Calculated properties

ThCu5Sb3 in Cmcm, compare: mixture; RPBE against the same mixture relaxed again; energy above the competing-phase mixture (RPBE) 124 meV per atom
Co₂Fe₃Dy in No. 191, compare: mixture; RPBE against the same mixture relaxed again; energy above the competing-phase mixture (RPBE) -35 meV per atom
Co₃Ti in No. 139, compare: mixture; RPBE against the same mixture relaxed again; energy above the competing-phase mixture (RPBE) 13 meV per atom
AgNOF4 in P21/c, compare: mixture; RPBE against the same mixture relaxed again; energy above the competing-phase mixture (RPBE) -40 meV per atom
PtAg₄Se₃ in No. 14, compare: mixture; RPBE against the same mixture relaxed again; energy above the competing-phase mixture (RPBE) 63 meV per atom
GeBO₂ in No. 5, compare: mixture; RPBE against the same mixture relaxed again; energy above the competing-phase mixture (RPBE) 33 meV per atom
Cu3CdAs4 in I-42m, compare: mixture; RPBE against the same mixture relaxed again; energy above the competing-phase mixture (RPBE) 266 meV per atom
CdSrFr₄Po₄ in No. 23, compare: mixture; RPBE against the same mixture relaxed again; energy above the competing-phase mixture (RPBE) 13 meV per atom
InMnHf₂ in No. 123, compare: mixture; RPBE against the same mixture relaxed again; energy above the competing-phase mixture (RPBE) 25 meV per atom
Ti₅B₈N in No. 166, compare: mixture; RPBE against the same mixture relaxed again; energy above the competing-phase mixture (RPBE) 28 meV per atom
FeB₂ in No. 59, compare: mixture; RPBE against the same mixture relaxed again; energy above the competing-phase mixture (RPBE) -8 meV per atom
Pd₃CoGe₂ in No. 189, compare: mixture; RPBE against the same mixture relaxed again; energy above the competing-phase mixture (RPBE) 58 meV per atom